DFT results

Crystal; Symmetry; Theory; Remark; Result
Ag2Ge2Si2As5P; P1; DFT (PBEsol); -; mean distance from As to its 4 nearest neighbours 2.458 Å
Ga₂InNSbAs; Cm; r2SCAN meta-GGA; -; mean distance from As to its 4 nearest neighbours 2.521 Å
In₂Ga₂SbAs₃; C2; r2SCAN meta-GGA; -; "mean distance from As to its 4 nearest neighbours 2.566 Å; mean distance from Sb to its 4 nearest neighbours 2.708 Å"
Co₂SbAsS₂; P2₁; HSE06 hybrid DFT; -; "mean distance from As to its 4 nearest neighbours 2.387 Å; mean distance from Sb to its 4 nearest neighbours 2.458 Å"
Y₂VAsO₈; I4̄m2; r2SCAN meta-GGA; doubtful: two programs disagree under PBEsol; mean distance from As to its 4 nearest neighbours 1.696 Å
In₃AsN₂; Cmc2₁; r2SCAN meta-GGA; -; mean distance from As to its 4 nearest neighbours 2.627 Å
In₃GaAs₂P₂; Pmm2; HSE06 hybrid DFT; -; mean distance from As to its 4 nearest neighbours 2.584 Å
Ag2TaAsO6; P-1; r2SCAN meta-GGA; doubtful: two programs disagree under PBEsol; mean distance from As to its 4 nearest neighbours 1.687 Å
Ga3AlNSbAs2; Pm; r2SCAN meta-GGA; -; "mean distance from As to its 4 nearest neighbours 2.455 Å; mean distance from Sb to its 4 nearest neighbours 2.590 Å"
Ir₄Sb₃AsTe₄; Cm; DFT (PBEsol); -; "mean distance from As to its 4 nearest neighbours 2.588 Å; mean distance from Sb to its 4 nearest neighbours 2.672 Å"
In4AuSb4As; Imm2; r2SCAN meta-GGA; -; mean distance from As to its 4 nearest neighbours 2.586 Å
In₅GaAs₃PSb₂; P1; r2SCAN meta-GGA; -; mean distance from As to its 4 nearest neighbours 2.625 Å
RaBe2AsP; Cmcm; HSE06 hybrid DFT; -; mean distance from As to its 4 nearest neighbours 2.352 Å
Mg₂Si₂PSbAs₂; C2; r2SCAN meta-GGA; -; "mean distance from As to its 4 nearest neighbours 2.505 Å; mean distance from Sb to its 4 nearest neighbours 2.677 Å"
In₃GaAs₃Sb; Cm; r2SCAN meta-GGA; -; mean distance from As to its 4 nearest neighbours 2.625 Å
In₂GaAlAsP₃; Cm; HSE06 hybrid DFT; -; "mean distance from As to its 4 nearest neighbours 2.504 Å; mean distance from P to its 4 nearest neighbours 2.478 Å"
CdIn₂SiAsP₃; Cm; HSE06 hybrid DFT; -; "mean distance from As to its 4 nearest neighbours 2.562 Å; mean distance from P to its 4 nearest neighbours 2.490 Å"
xenotime-type LuAsO₄; -; r2SCAN meta-GGA; doubtful: two programs disagree under PBEsol; mean distance from As to its 4 nearest neighbours 1.695 Å
CaPd₂As₃P; Imm2; r2SCAN meta-GGA; -; mean distance from As to its 4 nearest neighbours 2.449 Å
Ba3As5PN8O6; P1; HSE06 hybrid DFT; -; mean distance from As to its 4 nearest neighbours 1.756 Å
Cs₄Mg₂Cd₂As₃P; Fmm2; HSE06 hybrid DFT; -; mean distance from As to its 4 nearest neighbours 2.775 Å
InGa₄As₂N₂Sb; Cm; r2SCAN meta-GGA; -; "mean distance from As to its 4 nearest neighbours 2.468 Å; mean distance from N to its 4 nearest neighbours 2.103 Å"
MgSbAs; Pna2₁; r2SCAN meta-GGA; -; mean distance from As to its 4 nearest neighbours 2.636 Å
Mg₂SnGeAs₃P; P1; r2SCAN meta-GGA; -; mean distance from As to its 4 nearest neighbours 2.571 Å
In₃GaAsN₂Sb; Cm; r2SCAN meta-GGA; -; "mean distance from As to its 4 nearest neighbours 2.587 Å; mean distance from N to its 4 nearest neighbours 2.192 Å"
Be₂Ge₂PBiAs₂; C2; r2SCAN meta-GGA; -; "mean distance from As to its 4 nearest neighbours 2.374 Å; mean distance from Bi to its 4 nearest neighbours 2.582 Å"
In₃Ga₃Sb₂As₄; Cm; r2SCAN meta-GGA; -; mean distance from As to its 4 nearest neighbours 2.565 Å
Zn₃In₃As₂PTe₃; Cm; HSE06 hybrid DFT; -; "mean distance from As to its 4 nearest neighbours 2.589 Å; mean distance from P to its 4 nearest neighbours 2.513 Å"
ZnSiAsP; I2₁2₁2₁; r2SCAN meta-GGA; -; mean distance from As to its 4 nearest neighbours 2.391 Å
SbAs₃N₄O₄; P1; r2SCAN meta-GGA; -; mean distance from As to its 4 nearest neighbours 1.747 Å
Ba₂Mn₂Ni₂Sb₃As; C2; DFT (PBEsol); -; "mean distance from As to its 4 nearest neighbours 2.369 Å; mean distance from Sb to its 4 nearest neighbours 2.581 Å"
Zn₂Si₂SbAs₃; C2; r2SCAN meta-GGA; -; "mean distance from As to its 4 nearest neighbours 2.424 Å; mean distance from Sb to its 4 nearest neighbours 2.574 Å"